First-principles data

[PBEsol ΔSCF on r²SCAN+rVV10 geometries] clean (0001) surface of titanium, surface Ti atom (bonded to 9 Ti, and to N of the adsorbate; level with the adsorbate-free surface's top heavy atom; one of 2 alike) beside the adsorbed product of the step NH3 → NH2* + H* (NH3 dissociates at a bond to H), surface coverage 0.84 nm⁻² (remark: its lab check passed, but had no case like this; the product may have lower forms): BE(Ti 2p3/2) relative to the Fermi edge with single-line experimental calibration = 453.76 eV, binding energy offset of the titanium 2p3/2 photoemission peak from the substrate's own peak = 0.03 eV
[r²SCAN ΔSCF on r²SCAN+rVV10 geometries] bare rutile TiO2(110), surface Ti atom (bonded to 5 O, and to N of the adsorbate; 0.9 Å below the adsorbate-free surface's top heavy atom) beside reacted Hf(NMe2)4 (split into C6H18HfN3 (on O and Ti) and C2H6N (on Ti)), coverage 0.87 per nm² (remark: its lab check passed, but had no case like this; its calibration, in a metal, may not carry over; other products may be lower; less sure, as electrons probably drifted into a level that the hole pulls down; less sure for a transition metal in a compound): E_B(Ti 2p3/2) (adsorbate-free surface E_vac = 0, calibrated to one experimental line) = 463.37 eV
[RPBE ΔSCF on r²SCAN+rVV10 geometries] clean (001)-oriented C54 TiSi2 surface, surface Ti atom (bonded to 7 Si, and to N of the adsorbate; 0.1 Å above the adsorbate-free surface's top heavy atom) beside reacted Ti(NEtMe)4 (split into C9H24N3Ti (on Si and Ti) and C3H8N (on Ti)), surface coverage 0.64 nm⁻² (remark: its lab check passed, but had no case like this; the thin slab distorts; the surface is metastable, as it has a lower form; its calibration, in a metal, may not carry over; other products may be lower): BE(Ti 2p3/2) relative to the Fermi edge with single-line experimental calibration = 453.93 eV
[r²SCAN ΔSCF on r²SCAN+rVV10 geometries] clean TiN(100), surface Ti atom (bonded to H and 5 N; level with the adsorbate-free surface's top heavy atom) beside reacted BuPO3H2 (split into C4H10O3P (on Ti) and H (on Ti)), surface coverage 0.56 nm⁻² (remark: its lab check passed, but had no case like this; its calibration, in a metal, may not carry over; other products may be lower): BE(Ti 2p3/2) relative to the Fermi edge with single-line experimental calibration = 454.96 eV